DFT results

compound, symmetry, theory, bulk modulus [GPa]
MgGeBi2, I-42d, DFT (PBEsol), 36
monoclinic GeSiN2O, Cc, DFT (PBEsol), 96
Ba2CuO2F, R-3m, PET-OMAD-S (machine-learned potential), 52
OsCu5, Cmmm, MACE-MPA-0 (machine-learned potential), 165
monoclinic ordered K0.5Na0.5InI1.5Br0.5, Pm, PET-OMAD-S (machine-learned potential), 15
hexagonal PtPd intermetallic, P-6m2, DFT (r2SCAN), 226
ZrWSeTe3, P3m1, rVV10, 37
K2NaSbS2Se2, Fmm2, PET-OMAD-S+D3(BJ) (machine-learned potential), 24